Simulation summary

Formula & Space group & Method & Net magnetic moment [μB/atom] \\
\hline
Mo$_{3}$Rh$_{4}$ & Immm & r2SCAN & 0.0 \\
AuGa$_{2}$ & Fm$\bar{3}$m & r2SCAN & 0.0 \\
Ga$_{2}$GeSe & I$\bar{4}$2d & HSE06+D3 & 0.0 \\
Ti$_{7}$Ta$_{8}$WC$_{16}$ & P$\bar{1}$ & r2SCAN & 0.0 \\
Pd$_{2}$AgAu & R3m & r2SCAN & 0.0 \\
Sr$_{2}$Ag$_{6}$In & P$\bar{3}$m1 & PBEsol & 0.0 \\
Pt15GaSi24 & P3m1 & r2SCAN & 0.0 \\
CaMnSnO$_{4}$ & Pnma & r²SCAN+U & 0.0 \\